- (100) tetragonal Y4CON2 surface in I4/mmm, #139, Y4CON2-terminated, with Y4CON2 beneath: r2SCAN workfunction 2.69 eV
- zincblende gallium(III) phosphide in F-43m, #216, hydrogen interstitial neighboring a missing phosphorus atom: HSE06 (remark: v_P–H_i can rearrange into a lower defect) ε(2+/0) − E_v 0.83 eV, E_c − ε(2+/0) 1.40 eV, acceptor ionization energy (0/−) 1.61 eV, E_c − ε(0/−) 0.63 eV
- alpha-aluminium oxide, missing aluminum atom neighboring yttrium at the aluminum position: r2SCAN (remark: Y_Al–v_Al can rearrange into a lower defect) metastable ε(−/2−) − E_v 0.98 eV, metastable ε(2−/3−) − E_v 1.39 eV
- orthorhombic HgMg3O4 in Cmmm, #65, chlorine at the oxygen position, atomic position 4i: 0, 0.24, 0: r2SCAN with HSE06 band edges donor ionization energy (+/0) 0.01 eV
- orthorhombic AlYSr2Te5 in Cmc2_1, #36, missing aluminum atom, in the growth environment that most promotes this defect: r2SCAN+rVV10 with HSE06 band edges formation energy at the VBM for charge state +3 1.35 eV, formation energy at the VBM for charge state +2 0.79 eV, formation energy at the VBM for charge state +1 0.91 eV, formation energy at the VBM for charge state 0 1.80 eV, formation energy at the VBM for charge state -1 1.95 eV, formation energy at the VBM for charge state -2 3.08 eV
- cubic ZrSr6O8 in Fm-3m, #225, fluorine at the oxygen position, reduced coordinates (0.21, 0, 0), position 24e: r2SCAN with HSE06 band edges (remark: further charges may be stable) ε(+/0) − E_v 4.91 eV, donor ionization energy (+/0) 0.39 eV
- bixbyite indium sesquioxide, vacancy-assisted diffusion of substitutional nitrogen on oxygen sites, q=+1: r2SCAN (remark: this method missed its lab check) 3D migration barrier 1.66 eV
- (100) cubic Al16Ir7Sc6 surface in Fm-3m, #225, terminated by 4 Al, with Sc beneath and, on the other side, terminated by 4 Al, with Sc4Ir3 beneath: r2SCAN mean specific surface energy 1.87 J m-2, azimuthally averaged mean surface stress (tensile > 0) 1.0 N/m